Simulation summary

At the PBE level, zinc-blende aluminium phosphide shows a lattice constant a of 5.505 Å, a density of 2.307 g/cm³, a mean distance to the nearest neighbour of 2.384 Å and a shortest distance from Al to another atom of 2.384 Å. In the lab, it shows a = 5.44 Å (zincblende) and a density of 2.4 g/cm³ (cubic, 300 K).

According to PBEsol, orthorhombic BaSrTi₂O₆ (BST50) (Amm2) (ε_biax = +0.5% in the (010) plane) has a lattice constant a of 7.885 Å, a lattice constant b of 5.574 Å, a lattice constant c of 5.629 Å, a density of 5.593 g/cm³, a mean distance to the nearest neighbour of 2.064 Å and a shortest distance from Ti to its first shell of neighbours of 1.876 Å.

At the rev-vdW-DF2 level, Ti2ZrS3Se3 (P3m1) shows a lattice constant a of 3.531 Å, a lattice constant c of 17.64 Å, a density of 4.532 g/cm³, a mean distance to the nearest neighbour of 2.532 Å, a shortest distance from Zr to its first shell of neighbours of 2.658 Å and a longest distance from Zr to its first shell of neighbours of 2.661 Å.

At the r2SCAN level, rhombohedral SnGeTe₂ (R3̄m) (ε_biax = +1.6% in the (0001) plane) shows a lattice constant a of 4.428 Å, a lattice constant c of 21.15 Å, a density of 6.193 g/cm³, a mean distance to the nearest neighbour of 3.073 Å, a shortest distance from Ge to its first shell of neighbours of 3.039 Å and a longest distance from Ge to its first shell of neighbours of 3.039 Å.

According to PBE, Lu2Fe9Ni3Sb7 (P-6) has a lattice constant a of 9.725 Å and a lattice constant c of 4.321 Å.

At the PBE level, rhombohedral intermetallic AuIn₂ (R3m) (uniaxially strained by +1.5% along [0001]) shows a lattice constant a of 3.676 Å, a lattice constant c of 19.29 Å, a density of 9.416 g/cm³, a mean distance to the nearest neighbour of 2.886 Å, a shortest distance from In to its first shell of neighbours of 2.886 Å and a longest distance from In to its first shell of neighbours of 2.887 Å. Experiment gives unstrained AuIn2 (Fm-3m) a density of 10.3 g/cm³.

At the PBEsol level, epsilon-cobalt monosilicide shows a lattice constant a of 4.399 Å, a density of 6.791 g/cm³ and a mean distance to the nearest neighbour of 2.305 Å. Experimentally, it has a = 4.447 Å (FeSi type (B20), X-ray diffraction) and a density of 6.6 g/cm³ (cubic).

According to rev-vdW-DF2, hexagonal InGaSe₂ (indium gallium selenide) (P6̄m2) has a lattice constant a of 3.916 Å, a lattice constant c of 16.54 Å, a density of 5.179 g/cm³, a mean distance to the nearest neighbour of 2.566 Å and a shortest distance from Ga to another atom of 2.458 Å.

According to PBE+U, hexagonal GdFe₂CoGe₂ (gadolinium iron cobalt germanide) (P6/mmm) has a lattice constant a of 9.163 Å and a lattice constant c of 3.759 Å.

At the PBE level, orthorhombic Ti₃Co₂NiSi₃ (titanium cobalt nickel silicide) (Amm2) (ε_biax = +0.75% in the (001) plane) shows a lattice constant a of 3.731 Å, a lattice constant b of 10.52 Å, a lattice constant c of 6.040 Å, a density of 5.665 g/cm³, a mean distance to the nearest neighbour of 2.416 Å and a shortest distance from Ti to its first shell of neighbours of 2.575 Å.

At the r2SCAN level, rhombohedral BaMo₆S₈ (barium molybdenum sulfide) (R3̄) (ε_biax = -1.5% in the (0001) plane) shows a lattice constant a of 9.227 Å, a lattice constant c of 11.92 Å, a density of 5.496 g/cm³, a mean distance to the nearest neighbour of 2.454 Å, a shortest distance from Ba to its first shell of neighbours of 3.017 Å and a longest distance from Ba to its first shell of neighbours of 3.193 Å. In the lab, unstrained BaMo6S8 (Chevrel phase, rhombohedral, R-3) shows a = 9.297, c = 11.773 Å (295 K, neutron powder diffraction).

According to PBE, delafossite CuInO2 (R-3m) has a lattice constant a of 3.360 Å, a lattice constant c of 17.52 Å, a density of 6.117 g/cm³, a mean distance to the nearest neighbour of 1.942 Å, a shortest distance from Cu to its first shell of neighbours of 1.852 Å and a longest distance from Cu to its first shell of neighbours of 1.852 Å. Measurements on CuInO2 (R-3m) find a = 3.292, c = 17.388 Å (delafossite).

At the PBE level, rhombohedral AuInSeTe (R3m) (uniaxially strained by +0.8% along [0001]) shows a lattice constant a of 4.531 Å, a lattice constant c of 21.87 Å, a density of 6.643 g/cm³, a mean distance to the nearest neighbour of 2.716 Å, a shortest distance from Au to its first shell of neighbours of 2.646 Å and a longest distance from Au to its first shell of neighbours of 2.646 Å.

At the PBEsol level, KNaBi2Hf4O12 (Pmm2) (-1% biaxial strain in the (100) plane) shows a lattice constant a of 5.776 Å, a lattice constant b of 8.126 Å, a lattice constant c of 5.831 Å, a density of 8.410 g/cm³, a mean distance to the nearest neighbour of 2.094 Å and a shortest distance from O to its first shell of neighbours of 1.988 Å.

At the PBEsol level, rhombohedral intermetallic CoFe (R3̄m) (uniaxially strained by -1.5% along [0001]) shows a lattice constant a of 2.503 Å, a lattice constant c of 11.90 Å, a density of 8.857 g/cm³, a mean distance to the nearest neighbour of 2.454 Å, a shortest distance from Co to its first shell of neighbours of 2.454 Å and a longest distance from Co to its first shell of neighbours of 2.503 Å. As measured, unstrained CoFe (phase not stated) has a density of 8.3 g/cm³ (Permendur, nominal 50% Co).

According to PBEsol, monoclinic CaHfMn₄Si₄ (calcium hafnium manganese silicide) (C2/m) has a lattice constant a of 10.82 Å, a lattice constant b of 3.837 Å, a lattice constant c of 7.443 Å, a density of 6.294 g/cm³, a mean distance to the nearest neighbour of 2.417 Å and a β of the conventional cell of 109.9 °.

According to PBEsol, rhombohedral RuCoSi₂Sb₂ (R3m) (ε_biax = -0.5% in the (0001) plane) has a lattice constant a of 4.139 Å, a lattice constant c of 20.74 Å, a density of 7.442 g/cm³, a mean distance to the nearest neighbour of 2.520 Å, a shortest distance from Co to its first shell of neighbours of 2.489 Å and a longest distance from Co to its first shell of neighbours of 2.559 Å.

At the PBE level, orthorhombic HfTiGe₂ (hafnium titanium germanide) (Pmma) (ε_biax = -0.75% in the (001) plane) shows a lattice constant a of 7.559 Å, a lattice constant b of 3.805 Å, a lattice constant c of 4.868 Å, a density of 8.815 g/cm³, a mean distance to the nearest neighbour of 2.682 Å and a shortest distance from Hf to its first shell of neighbours of 2.682 Å.

At the PBE level, orthorhombic HfTiSi₄ (hafnium titanium silicide) (Amm2) shows a lattice constant a of 3.619 Å, a lattice constant b of 3.612 Å, a lattice constant c of 14.12 Å, a density of 6.093 g/cm³ and a mean distance to the nearest neighbour of 2.538 Å.

At the PBEsol level, tetragonal ScBiO₂Se (I4mm) shows a lattice constant a of 3.723 Å, a lattice constant c of 11.77 Å, a density of 7.428 g/cm³ and a mean distance to the nearest neighbour of 2.348 Å.

At the PBE level, rhombohedral SrCaPt₃O₈ (strontium calcium platinum oxide) (R3m) shows a lattice constant a of 6.349 Å, a lattice constant c of 15.79 Å, a density of 7.600 g/cm³, a mean distance to the nearest neighbour of 2.096 Å, a shortest distance from Sr to its first shell of neighbours of 2.393 Å and a longest distance from Sr to its first shell of neighbours of 2.543 Å.

According to PBE+D3(BJ), CdGa2SnO6 (P-3m1) has a lattice constant a of 3.254 Å, a lattice constant c of 13.57 Å, a density of 6.224 g/cm³ and a mean distance to the nearest neighbour of 1.976 Å.

According to PBE, rhombohedral Dy₄Ni₉Si₄P (R3̄m) has a lattice constant a of 5.159 Å and a lattice constant c of 33.63 Å.

According to PBEsol, rhombohedral Hf₂Nb₂VC₅ (hafnium niobium vanadium carbide) (R3m) has a lattice constant a of 3.151 Å, a lattice constant c of 38.42 Å, a density of 9.860 g/cm³ and a mean distance to the nearest neighbour of 2.206 Å.

According to PBE, monoclinic PtPd₂NiSi₄ (platinum palladium nickel silicide) (Pm) has a lattice constant a of 5.510 Å, a lattice constant b of 3.488 Å, a lattice constant c of 6.011 Å, a density of 8.322 g/cm³, a mean distance to the nearest neighbour of 2.393 Å and a β of the conventional cell of 90.17 °.

According to PBEsol, monoclinic GeSi₅N₈ (Pm) (ε_biax = +1.6% in the (001) plane) has a lattice constant a of 7.801 Å, a lattice constant b of 2.986 Å, a lattice constant c of 7.662 Å, a density of 3.510 g/cm³, a mean distance to the nearest neighbour of 1.748 Å and a shortest distance from Si to its first shell of neighbours of 1.721 Å.

According to PBEsol, tetragonal Sr₃GaNbO₇ (strontium gallium niobium oxide) (I4mm) (ε_biax = +2% in the (001) plane) has a lattice constant a of 4.002 Å, a lattice constant c of 20.49 Å, a density of 5.438 g/cm³, a mean distance to the nearest neighbour of 2.092 Å, a shortest distance from Ga to its first shell of neighbours of 1.931 Å and a longest distance from Ga to its first shell of neighbours of 2.010 Å.

At the PBE level, Cu2I3 (R-3c) (at 8 GPa) shows a lattice constant a of 6.693 Å, a lattice constant c of 18.56 Å, a density of 7.028 g/cm³, a mean distance to the nearest neighbour of 2.706 Å and a mean distance from the Cu site to its 7 nearest neighbours of 2.773 Å.

According to rVV10, VFeP2S6 (C2) (-1% biaxial strain in the (001) plane) has a lattice constant a of 5.789 Å, a lattice constant b of 10.36 Å, a lattice constant c of 6.673 Å, a density of 3.122 g/cm³, a mean distance to the nearest neighbour of 2.134 Å and a shortest distance from S to its first shell of neighbours of 2.042 Å.

According to r2SCAN+D3(BJ), trigonal CdAl₂SnO₆ (cadmium aluminum tin oxide) (P3̄m1) has a lattice constant a of 3.155 Å, a lattice constant c of 13.37 Å, a density of 5.492 g/cm³, a mean distance to the nearest neighbour of 1.905 Å, a shortest distance from Al to its first shell of neighbours of 1.695 Å and a longest distance from Al to its first shell of neighbours of 1.885 Å.

At the PBE level, silver subfluoride (Ag2F) (P-3m1) shows a lattice constant a of 3.045 Å, a lattice constant c of 5.795 Å, a density of 8.378 g/cm³ and a mean distance to the nearest neighbour of 2.505 Å. Experimentally, it has a = 2.996 Å (anti-CdI2 type) and a density of 8.57 g/cm³.

At the PBEsol level, L10 NiFe (P4/mmm) (at 3 GPa) shows a lattice constant a of 2.454 Å, a lattice constant c of 3.521 Å, a density of 8.966 g/cm³, a mean distance to the nearest neighbour of 2.454 Å, a shortest distance from Ni to its first shell of neighbours of 2.454 Å and a longest distance from Ni to its first shell of neighbours of 2.472 Å. As measured, NiFe (tetrataenite, P4/mmm) at ambient pressure has a density of 8.28 g/cm³. As measured, NiFe (tetrataenite, tetraauricupride type, P4/mmm) at ambient pressure has a = 2.533, c = 3.582 Å (primitive tetragonal cell, Z=1).